First-principles data

Al3Ga4As7 (R3m) / SCAN (remark: doubtful: it includes the strain energy of another functional's geometry) / heat of formation: -0.46 eV atom⁻¹
BiSc3Se3Te3, atomically thin sheet / rSCAN (remark: doubtful) / E_vac − E_CBM: 4.93 eV
orthorhombic BaMg14Ga (Amm2, #38) / LDA / longest Mg bond length in the first coordination shell: 3.442 Å
monoclinic Al8P7Sb (Cm, #8) / PBE / Al-site bond length averaged over the 4 nearest neighbours: 2.424 Å
Sn2GeSiO8 (C2) / PBEsol (remark: doubtful) / m_h* (harmonic average over directions): 4.342 m_0
orthorhombic NbIrCoNi (Pmmm, #47) / PBEsol / length of lattice vector a: 3.667 Å / lattice parameter b: 3.691 Å / c-axis lattice parameter: 3.779 Å / density: 13.07 g/cm3 / average distance from each atom to its closest neighbor: 2.602 Å
hexagonal SiGe (P-6m2, #187) / SevenNet-0 (machine-learned potential) / volume per atom: 22.0 Å³ per atom
cubic Li6MgF8 (Fm-3m, #225), +2% biaxial strain parallel to (110) / PBEsol / electron effective mass: 0.74 m_0
trigonal WMoN2 (P3m1, #156), +1.5% biaxial strain parallel to (11-20) / AM05 / volume per atom: 11.7 Å³ per atom
cubic perovskite KBiO3 (Pm-3m, #221) / LDA / calculated bandgap: 0.00 eV; vs expt.: KBiO3 (phase not stated): band gap = 2.04 eV
orthorhombic SnGeO4 (Pmn21, #31), uniaxially strained by +2% along [100], zero transverse strain / PBEsol / m_h* (harmonic average over directions): 1.469 m_0 / strain energy: 5.039 meV per atom / axial stress under uniaxial loading (tensile positive): 7.846 GPa
GaAlBN3 (Cm) / MACE-MPA-0+D3(BJ) (machine-learned potential) / lowest zone-centre optic mode frequency (negative when imaginary): 47.66 cm⁻¹